Calculated properties

α-cristobalite SiO2(101) with 2.4 –OSiMe3 and 2.4 OH per square nanometre, reaction O-H* + ZnEt2 → O-ZnEt* + C2H6 (first ligand exchange), 1.63 nm² cell
functional: transition-state theory on HSE06-D3(BJ)//r²SCAN+rVV10 with a ωB97M-V cluster correction
remark: r2SCAN+rVV10 missed its lab check on barriers
base-10 logarithm of the forward reaction rate (s⁻¹ per vacant site) for the gaseous reactant at 1 Torr and 100 °C: -4.4
base-10 logarithm of the forward reaction rate (s⁻¹ per vacant site) for the gaseous reactant at 1 Torr and 200 °C: -3.6
base-10 logarithm of the forward reaction rate (s⁻¹ per vacant site) for the gaseous reactant at 1 Torr and 300 °C: -3.1
base-10 logarithm of the forward reaction rate (s⁻¹ per vacant site) for the gaseous reactant at 1 Torr and 400 °C: -2.7
log10 of the first-order rate constant in s⁻¹ for barrier crossing from the adsorbed state at 100 °C: -0.4
log10 of the first-order rate constant in s⁻¹ for barrier crossing from the adsorbed state at 200 °C: 2.2